Calculated properties

single Mo atom adsorbed on a pseudomorphic Cu bilayer on Rh(111)
functional: transition-state theory on PBEsol
remark: not checked against measurements; the adatom is metastable, as it's lower once it enters or rearranges the surface; functionals disagree on its spin; the added element's arrangement is assumed; the prefactor is assumed, and may be tenfold off
rate per path of exchange with a surface atom (25 °C): 9e+07 s⁻¹
rate per path of exchange with a surface atom (100 °C): 8.6e+08 s⁻¹
rate per path of exchange with a surface atom (250 °C): 1.1e+10 s⁻¹
rate per path of exchange with a surface atom (400 °C): 4.8e+10 s⁻¹

Cu at the (10-13)[1-210] symmetric tilt grain boundary of hcp Ru, one impurity atom per 0.67 nm²
functional: r2SCAN
remark: only its sign was checked against measurements; the host has moments that may be an artifact
Rice-Wang change in the work of separation per solute atom (negative if embrittling) (solute at its most stable site on either fracture surface): -0.72 eV
change in the work of separation per area (solute at its most stable site on either fracture surface): -0.17 J/m²

H_i point defect near the interface of a-HfO2 on a-In2O3, depth of 0.9 Å in amorphous HfO2 from interface 2, 1 O neighbor(s) in charge state +1, 2 In neighbor(s) in charge state -1, EF = E_VBM of a-In2O3, referenced to molecular H2
functional: r2SCAN
remark: one site in one model; not checked against measurements
formation energy (charge -1): 3.41 eV

gas-phase dissociative electron attachment e⁻ + RuMeCl2 → RuCl2 + CH3⁻
functional: r2SCAN-D4//ωB97X-D3(BJ)
remark: not checked against measurements
thermochemical threshold energy at 0 K: 2.08 eV

gas-phase reaction SiCl3(NEtMe) → SiCl2(NEtMe) + Cl
functional: ωB97M-V//PBE0-D3(BJ)
bond dissociation enthalpy at 298 K: 468.7 kJ/mol
Gibbs energy of reaction at 298 K and 1 bar: 426 kJ/mol
Gibbs energy of reaction at 500 K and 1 bar: 397 kJ/mol
Gibbs energy of reaction at 700 K and 1 bar: 368 kJ/mol

SiH2(NHtBu)2 adsorbed on Ge(100)-(2×1), with one H on each dimer atom, associative (non-dissociative) adsorption at 0.39 nm⁻²
functional: r2SCAN+rVV10
deformation energy of the surface: 0.01 eV
deformation energy of the adsorbate: 0.01 eV
interaction energy of the deformed adsorbate and surface: -0.56 eV
nonlocal dispersion term of the adsorption energy: -0.43 eV

InGaZnO4 with an amorphous structure, O atom (bonded to 1 In, 1 Ga and 1 Zn; 3.10 Å from the defect) at an O vacancy (charge 0; the missing O was bonded to 2 Ga and 1 Zn; nearest metals Ga at 1.3 Å, Zn at 1.9 Å, Ga at 2.5 Å, Ga at 3.1 Å and Zn at 3.4 Å)
functional: HSE06 on r2SCAN geometries
remark: such values missed their lab check; a learned potential made the glass
quadrupole coupling C_Q of ¹⁷O: 4.46 MHz

amorphous Al2O3 film between (110)-oriented tungsten electrodes, Al atom (bonded to 4 O at 1.77 to 1.85 Å; 3.6 Å into the amorphous Al2O3 from the electrode's outer plane) in a stack
functional: r2SCAN ΔSCF
remark: atoms' shifts narrowly missed their lab check; one small model of the interface; the stack has a lower, rebuilt form; the shift's zero is unsure by a few tenths of an eV; the frozen core made Al's shifts 12% off in test molecules
core-level Al 2p binding-energy shift (relative to the mean line 3 to 5.5 Å from the metal in the amorphous Al2O3): 0.22 eV

α-cristobalite SiO2(101) with 4.9 single silanols per nm², O atom (in C6H15HfO3; bonded to H and Hf; accepting an H bond from O) of the adsorbed product of the step O-Hf(OiPr)3* + H2O → O-Hf(OH)(OiPr)2* + iPrOH (earlier: Hf(OiPr)4 monomer binds at O-H and loses OiPr as iPrOH), coverage 0.61 per nm²
functional: r2SCAN ΔSCF on r2SCAN+rVV10 geometries
remark: not checked against measurements; the product may have lower forms
core-level O 1s binding-energy shift (relative to O bonded to 2 H in gaseous H2O): -2.29 eV
initial-state part of the O 1s shift (relative to O bonded to 2 H in gaseous H2O): 0.26 eV
final-state (screening) part of the O 1s shift (relative to O bonded to 2 H in gaseous H2O): -2.55 eV

cubic diamond (carbon), point defect Sc_C, in the q = -1 charge state
functional: r2SCAN + T-matrix
remark: not checked against measurements
resonant phonon-scattering frequency: 4.9 THz

pristine Mo(110), reaction Mo(C6H6)2 → C12H11Mo* + H* (by C-H scission) at a full inhibitor layer of (dimethylamino)trimethylsilane (bound by SiMe3(NMe2) → SiC5H14N* + ½ H2; 2.0 per nm²), less one molecule per cell,, supercell area 1.54 nm², p_gas = 10 Pa
functional: transition-state theory on r2SCAN+rVV10
remark: not checked against measurements; with estimated vibrations
Arrhenius activation energy of the reaction from the adsorbed state (250 °C): 0.11 eV
log10 of the prefactor of the reaction from the adsorbed state in s⁻¹ (250 °C): 13.1
log10 of the rate constant of the reaction from the adsorbed state in s⁻¹ (250 °C): 12.1
log10 of the reverse rate constant in s⁻¹ (250 °C): 7.2

gas-phase DEA reaction WHCl5 + e⁻ → WHCl4 + Cl⁻
functional: ωB97M-V//ωB97X-D3(BJ)
remark: not checked against measurements
thermochemical threshold energy at 0 K: -1.53 eV

HF adsorbed on hydroxylated monoclinic ZrO2(-111), with 2.3 terminal OH, 2.3 bridging OH and 2.3 H2O per nm², coverage 0.75 per nm², intact
functional: r2SCAN+rVV10
remark: not checked against measurements; at best metastable, as a reacted form is lower in r2SCAN+rVV10
adsorption energy (negative if bound): -0.83 eV

pseudomorphic W overlayer on clean cubic TaN(100)
functional: r2SCAN+rVV10
remark: this method missed its lab check on wetting; depends on the slab's thickness, as the crystal is unstable; includes a change of the substrate itself; a soft, vacancy-free slab, unlike the real crystal; the slab's layers can slide, which moves energies by 0.2 eV
energy per atom to add monolayer 2 from the unstrained bulk metal: -0.52 eV

gaseous SnMe3(OMe), name: methoxotrimethyltin
functional: ωB97M-V//ωB97X-D3(BJ)
O 2p share of the orbital emptied by vertical ionization: 64 %
C 2p share of the orbital emptied by vertical ionization: 21 %
H 1s share of the orbital emptied by vertical ionization: 11 %
root-mean-square radius of the orbital emptied by vertical ionization: 1.8 Å

F atom elimination from SiHF2 upon gas-phase electron capture to leave the SiHF⁻ anion
functional: ωB97M-V//ωB97X-D3(BJ)
remark: not checked against measurements
thermochemical threshold energy at 0 K: 4.42 eV

hydroxylated monoclinic HfO2(-111) surface (2.3 terminal OH/nm², 2.3 bridging OH/nm²), surface Hf atom (bonded to 6 O, and to Cl of the adsorbate; 1.8 Å below the adsorbate-free surface's top heavy atom; one of 3 alike) beside the adsorbed product of the step O-H* + MoCl5 → O-MoCl4* + HCl, areal coverage of 0.76 per square nanometer
functional: r2SCAN+rVV10
remark: the product may have lower forms
shortest bond length Hf-O: 2.02 Å
longest bond length Hf-O: 2.31 Å
bond length Hf-Cl (to the adsorbate): 2.81 Å

two-atom system of uncharged Xe and Bi in free space, lowest-energy spin-unrestricted solution found
functional: scalar-relativistic PBE0
remark: unlike r2SCAN's
net number of unpaired spins (0.7 Å apart): 7
net number of unpaired spins (0.8 Å apart): 5
net number of unpaired spins (0.9 Å apart): 3
net number of unpaired spins (2.8 Å apart): 1

intermediate in the gas-phase ligand metathesis InCl3 + BH3 → InHCl2 + BH2Cl, singlet, both breaking and forming bonds present
functional: r2SCAN-D4//ωB97X-D3(BJ)
remark: not checked against measurements
enthalpy at 298 K relative to the separated reactants: -77.1 kJ/mol

tungsten disilicide, (2 2 -1) free surface, C11b structure, unreconstructed, vicinal to (110), second lowest-energy edge termination in PBEsol at midway chemical potentials, whose least coordinated atom is Si with 5 neighbours, stoichiometric
functional: PBEsol
remark: not checked against measurements
work function: 4.5 eV

gas-phase ion-pair formation e⁻ + HfMe(NMe2) → Hf(NMe2)⁺ + CH3⁻ + e⁻
functional: B2GP-PLYP-D3(BJ)//ωB97X-D3(BJ)
remark: not checked against measurements; the spin-orbit correction may lower a closed shell slightly too much
thermochemical threshold energy at 0 K: 8.87 eV

decomposition of adsorbed Ti(CH2)Cl3 to adsorbed TiCl3 and adsorbed CH2 on N/Ti-terminated TiN(100)
functional: harmonic transition-state theory on rev-vdW-DF2
remark: this method missed its lab check on barriers; an earlier saddle may be higher
log10 of the forward rate constant in s⁻¹ (200 °C): -7.6
log10 of the forward rate constant in s⁻¹ (300 °C): -4.0
log10 of the forward rate constant in s⁻¹ (400 °C): -1.5
log10 of the backward rate constant in s⁻¹ (300 °C, per site at unit coverages): 8.5

AlN(0001), with three F for every four top Al atoms, band of the Al-F stretch of F bonded to Al (3 modes per cell), 1.0 nm² per periodic cell
functional: PBEsol
remark: the slab has an unscreened polarization field
harmonic wavenumber (intensity-weighted mean): 792 cm-1

Ga-Lu co-doped wurtzite AlN with 12.5% Ga and 12.5% Lu on the cation sites, zero stress, one Al36Ga6Lu6N48 special quasirandom structure (SQS)
functional: HSE06
remark: the same calculation in r2SCAN+rVV10 missed its lab check
optical permittivity perpendicular to c: 4.53
optical permittivity along c: 4.69

(010)-oriented β-Ga2O3 with a hydroxylated surface, 5.8 terminal and 5.8 bridge-bonded OH per nm², reaction O-H* + O-Sn(NMe2)3* → (O)2Sn(NMe2)2* + HNMe2 (later ligand exchange; following O-H* + Sn(NMe2)4 → O-Sn(NMe2)3* + HNMe2; the grafted Sn is bonded to one O and one OH of the surface), in-plane supercell area 1.37 nm²
functional: ωB97M-V//r2SCAN+rVV10
remark: not checked against measurements; the initial surface has a lower form
reaction energy (to the separated products): 1.04 eV
reaction energy (to the separated products, at the best site found): 0.04 eV
reaction energy (to the adsorbed products, before desorption): -0.67 eV

hexagonal La2O3 [P-3m1], Re on La's site
functional: HSE06
zero phonon line (electron capture at charge +3): 2.76 eV
relaxation energy (electron capture at charge +3): 1.39 eV
mean phonon energy (electron capture at charge +3): 76 meV
lower bound on the Huang Rhys factor (electron capture at charge +3): 18.5
classical barrier to nonradiative capture (electron capture at charge +3): 0.33 eV
emission peak if radiative (electron capture at charge +3): 1.36 eV

SiO2/GaN (polar faces), Ga atom (bonded to 3 N at 2.02 to 2.06 Å and 1 Si at 2.62 Å; 1.6 Å from the defect's centre; 0.3 Å into the GaN from the interface at the Ga face (0001) of GaN) at an O vacancy (charge 0; 1.2 Å into the amorphous SiO2 from the interface at the Ga face (0001) of GaN) in a stack
functional: HSE06
remark: one small model of the interface
intrinsic-atomic-orbital (IAO) charge of Ga (ground state): 0.51 e

amorphous In-Ga-Zn-O (In:Ga:Zn = 2:1:1), O atom (neighbours Zn at 1.94 Å (which has 4 O), Zn at 1.97 Å (4 O), In at 2.19 Å (5 O), In at 2.32 Å (6 O); 2.53 Å from the defect) at an O vacancy holding two H (charge +1; as two H on metals; the missing O was bonded to 1 In, 1 Ga and 2 Zn; nearest metals In at 1.8 Å, Zn at 2.2 Å, Zn at 2.2 Å, Ga at 2.3 Å and Zn at 3.5 Å)
functional: r2SCAN
remark: a learned potential made the glass; the structure isn't a minimum in HSE06; this form is never the stable one in HSE06
isotropic ¹⁷O hyperfine coupling: -28.6 MHz
principal ¹⁷O hyperfine value (smallest in size): -4.8 MHz
principal ¹⁷O hyperfine value (middle in size): -5.3 MHz
principal ¹⁷O hyperfine value (largest in size): -75.7 MHz

bare C54 TiSi2(001) surface, reaction [C4H9S]* + Ru(tmm)(CO)3 → [C4H9S]Ru(tmm)(CO)2* + CO (Ru(tmm)(CO)3 = tricarbonyl(trimethylenemethane)ruthenium) at a full inhibitor layer of butanethiol (bound by BuSH → C4H9S* + H*; 5.1 per nm²), less one molecule per cell,, supercell area 1.57 nm², p_gas = 10 Pa
functional: transition-state theory on r2SCAN+rVV10
remark: not checked against measurements; a higher saddle may lie on the way; an unconfirmed saddle; other bonds change too; the slab has a lower form; with estimated vibrations
log10 of the reverse rate constant in s⁻¹ (250 °C): 11.0

Bi-substituted Si3Ge (P-4m2, 2.08% of Ge atoms replaced, dopant density 2.5×10²⁰ cm⁻³), periodically doped ordered alloy, neutral impurities, r2SCAN cell parameters from before doping, excluding SOC
functional: LAK on r2SCAN geometries
remark: not checked against measurements
shift of the valence band edge on doping (aligned at the host's cores): -0.008 eV
spectral weight kept by the valence band edge: 100 %
share of the valence band edge on Bi: 0.8 %
shift of the conduction band edge on doping (aligned at the host's cores): -0.104 eV
spectral weight kept by the conduction band edge: 89 %
share of the conduction band edge on Bi: 6.1 %

pristine Pt(111), reaction Ru(dmbd)(CO)3 → C9H9O3Ru* + H* (by C-H scission; Ru(dmbd)(CO)3 = tricarbonyl(2,3-dimethylbutadiene)ruthenium), in-plane cell area 1.07 nm²
functional: RPBE//r2SCAN+rVV10
remark: r2SCAN+rVV10 missed its lab check on barriers; its electronic state is in doubt
transition-state energy (relative to the separated reactants): 0.62 eV

monoclinic (P21/c) Hf0.5Zr0.5O2 with Ga on 3.12% of the cation sites, Sc on 3.12% of the cation sites and compensating vacancies on 1.56% of the O sites, stress-free, one quasi-random Hf15Zr15GaScO63 cell
functional: r2SCAN+rVV10
remark: not checked against measurements
shortest edge of the pseudocubic cell: 5.116 Å
middle edge of the pseudocubic cell: 5.190 Å
longest edge of the pseudocubic cell: 5.269 Å